Computed values

methylated amorphous SiO<sub>2</sub> with 2.8 Si-CH<sub>3</sub>/nm² and 1.4 OH/nm² (model of SiOCH), reaction O-H* + Ge2H6 → O-GeH3* + GeH4, surface cell area 1.45 nm², p = 10 Pa / transition-state theory on HSE06-D3(BJ)//r2SCAN+rVV10 (remark: r2SCAN+rVV10 missed its lab check on sticking probabilities; one patch of a glass that a learned potential made; the slab may have a lower form; with estimated vibrations) / log10 of the net rate per site in s⁻¹, ignoring competing reactions (150 °C) -18.3 / log10 of the net rate per site in s⁻¹, ignoring competing reactions (250 °C) -14.7 / log10 of the net rate per site in s⁻¹, ignoring competing reactions (350 °C) -12.2 / log10 of the net rate per site in s⁻¹, ignoring competing reactions (450 °C) -10.5